r2SCAN run on InGaZnO4 with an amorphous structure, O atom (bonded to 1 In, 2 Ga and 1 Zn; 3.14 Å from the defect) at an O vacancy (charge 0; the missing O was bonded to 1 In, 1 Ga and 1 Zn; nearest metals Zn at 1.7 Å, Ga at 1.7 Å, In at 2.5 Å, Ga at 2.6 Å and In at 2.9 Å) (remark: such values missed their lab check; a learned potential made the glass; includes a lasting rearrangement of the glass) finished: nuclear quadrupole coupling constant C_Q of ¹⁷O = 3.13 MHz, EFG asymmetry parameter η = 0.70
DD-PBE0 on HSE06 geometries run on baddeleyite (zirconia), hydrogen-hydrogen pair (H_i–H_i), charge +1, spin 1/2, about C1 symmetry, nucleus: Zr with 7 O at 2.04 to 2.32 Å, 4.0 Å from the atom with the most spin (remark: hardly checked against measurements for such a metal; this charge is never the stable one; the orbital term is left out, and may be large; the isotropic part lacks core polarization) finished: b(⁹¹Zr) (axial hf coupling, A∥ = a + 2b) = 0.85 MHz
r2SCAN run on wurtzite zinc oxide (#186), cerium-for-zinc substitution finished: number of singly occupied orbitals in the +2 charge state = 0.0, number of singly occupied orbitals in the +1 charge state = 1, on-site magnetic moment of Ce in the +1 charge state, integrated over the PAW sphere = 0.77 μB
RPBE + transition-state theory with r2SCAN vibrations run on TiSi2 (Cmcm), 0.2 at.% excess Si (remark: the same calculation in r2SCAN missed its lab check on diffusion in compounds; leaves out a mechanism that could be faster; a lower path may exist) finished: Arrhenius activation energy of the b-axis net-transport diffusion coefficient (not the tracer one) of Ti at 300 °C = 4.21 eV, lg D of Ti parallel to b at 100 °C, mass-transport diffusivity rather than tracer diffusivity, D in cm² s⁻¹ = -56.0, lg D of Ti parallel to b at 300 °C, mass-transport diffusivity rather than tracer diffusivity, D in cm² s⁻¹ = -36.2, lg D of Ti parallel to b at 400 °C, mass-transport diffusivity rather than tracer diffusivity, D in cm² s⁻¹ = -30.7